Calculated properties

We ran HSE06 on Cs$_6$Te$_2$SeS [P3, no. 143] (keeping the Fr$_6$Te$_2$SeS lattice) and found that its theoretical smallest direct gap is 2.767 eV. We ran HSE12 on Ba$_5$In [P4/mmm, no. 123] ((100)-plane biaxial strain: -2.4%) and found that its N(E) within ~0.2 eV of E$_F$ is 1.056 states/eV per atom, its energy relative to the unstrained structure is 5.643 meV/atom and its average in-plane stress (σ$_{xx}$ + σ$_{yy}$)/2 (tensile > 0) is -0.608 GPa.